Computed values

[the study of a defect (r2SCAN, against HSE06's band edges)] ordered Mg₀.₅Zn₀.₅S (#115), Au interstitial defect (Auᵢ): formation energy of the defect with the Fermi level at mid-gap, under growth conditions that favour it = 2.38 eV, interstitial formation energy at mid-gap (elemental reference) = 2.38 eV